Simulation summary

| formula | symmetry | case | theory | remark | result |
|---|---|---|---|---|---|
| MgCd4Se5 | Cm | (010) facet, 8.6-Å-thick slab | DFT-r2SCAN | - | ionisation energy 6.12 eV |
| Ti2OsRu3Si2 | Pn-3m | - | PET-OMAD-S (machine-learned potential) | - | bulk modulus 248 GPa |
| Nb2MoRu | P4/mmm | neutral antisite Nb on the Ru sublattice, relative to the pure elements, supercell of 32 atoms | SOGGA | doubtful: it includes the strain energy of another functional's geometry | E_f 0.29 eV |
| RhAgTe4 | P2/m | - | DFT-HSE06 | - | average DOS within approximately ±0.2 eV of the Fermi level 0.255 states/eV per atom |